the gas-phase dissociative electron attachment e⁻ + CH3Br → CH2Br + H⁻
functional: ωB97M-V//ωB97X-D3(BJ)
remark: not checked against measurements
thermochemical threshold energy at 0 K: 3.50 eV

the gas-phase ion-pair formation e⁻ + GeCl4 → GeCl3⁺ + Cl⁻ + e⁻
functional: r²SCAN-D4//ωB97X-D3(BJ)
remark: not checked against measurements
thermochemical threshold energy at 0 K: 8.71 eV

F atom elimination from OsF$_3$ upon gas-phase electron capture to leave the OsF$_2$⁻ anion
functional: PBE0-D3(BJ)//ωB97X-D3(BJ)
remark: not checked against measurements
thermochemical threshold energy at 0 K: 1.46 eV

the gas-phase dissociative electron attachment e⁻ + WOBr3 → WOBr2 + Br⁻
functional: ωB97M-V//ωB97X-D3(BJ)
remark: not checked against measurements; a ground state's spin is unsure
thermochemical threshold energy at 0 K: -0.19 eV

gas-phase dissociative electron attachment e⁻ + GeMe(NH2) → Ge(NH2) + CH3⁻
functional: ωB97M-V//ωB97X-D3(BJ)
remark: not checked against measurements
thermochemical threshold energy at 0 K: 2.69 eV

dissociative electron attachment to gas-phase TiCl$_3$(NSi$_2$H$_6$) yielding Cl⁻ and TiCl$_2$(NSi$_2$H$_6$)
functional: PBE0-D3(BJ)//ωB97X-D3(BJ)
remark: not checked against measurements
thermochemical threshold energy at 0 K: 0.50 eV

gas-phase dissociative electron attachment e⁻ + C3F8 → n-C3F7⁻ + F, parent molecule: octafluoropropane
functional: ωB97M-V//ωB97X-D3(BJ)
remark: not checked against measurements
thermochemical threshold energy at 0 K: 3.29 eV

CHClBr⁺ + Cl + 2e⁻ channel in electron ionization of gaseous CHCl$_2$Br
functional: ωB97M-V//ωB97X-D3(BJ)
thermochemical threshold energy at 0 K: 11.31 eV

the gas-phase dissociative ionization e⁻ + GaMe2(O2CH) → GaMe(O2CH) + CH3⁺ + 2 e⁻
functional: CCSD(T)//ωB97X-D3(BJ)
remark: not checked against measurements
thermochemical threshold energy at 0 K: 13.19 eV

the gas-phase dissociative ionization e⁻ + NbFCl4 → NbCl4⁺ + F + 2 e⁻
functional: ωB97M-V//ωB97X-D3(BJ)
remark: not checked against measurements
thermochemical threshold energy at 0 K: 12.34 eV

MoF$_4$⁺ + H + 2e⁻ channel in electron ionization of gaseous MoHF$_4$
functional: PBE0-D3(BJ)//ωB97X-D3(BJ)
remark: not checked against measurements
thermochemical threshold energy at 0 K: 11.15 eV

the gas-phase dissociative ionization e⁻ + Ga(NH2)3 → Ga(NH2)2 + NH2⁺ + 2 e⁻
functional: PBE0-D3(BJ)//ωB97X-D3(BJ)
remark: not checked against measurements
thermochemical threshold energy at 0 K: 14.78 eV